Computed values

Crystal & System & Method & Remark & Result \\
\hline
the reaction AlH3(N(CH3)3)* → AlH2(N(CH3)3)* + H* on Al-terminated RuAl(100) precovered with 5.6 Cl per nm² & 1.07 nm² cell & harmonic transition-state theory on RPBE//rev-vdW-DF2 & the search may have missed a lower arrangement of the layer; any barrier to entering the layer is left out; may be too fast, as any rise to the separated fragments isn't counted & log10(sr) at 300 °C, with sr the reactive sticking coefficient without blocking by the layer 0.0 \\
complex formation equilibrium [V(H2O)6]³⁺ + C4H4O6²⁻ ⇄ [V(C4H4O6)(H2O)4]⁺ + 2 H2O in aqueous medium & ligand, in any protonation state: L-tartrate & PBE0-D3(BJ)/SMD//B3LYP-D4 with 12 explicit outer waters & the same calculation in ωB97M-V/SMD missed its lab check; the method's mean absolute error on like measurements is 3.3 log units & binding constant expressed as log10 K at 25 °C 8.1 \\
the gas-phase abstraction Pt(MeCp)(CH3)3 + F → Pt(cyclo[C(CH2)CHCHCHCH])(CH3)3 + HF & - & r²SCAN-D4//ωB97X-D3(BJ) & the same calculation in ωB97M-V missed its lab check on transition metals' reaction enthalpies & ΔH_rxn at 298 K -194.5 kJ mol⁻¹ \\
SiH2Cl2* → SiHCl2* + H* on Si-terminated TaSi2(10-12) with 11.8 Si/nm² preadsorbed & supercell area of 1.53 nm² & rev-vdW-DF2 & - & d(Si–H) at the transition state for the bond being cleaved 1.58 angstrom; magnitude of the TS imaginary frequency with the slab atoms held fixed 288 cm^-1; net Bader charge of the adsorbate at the transition state -0.22 e; ZPE(TS) − ZPE(reactant state) -0.07 eV \\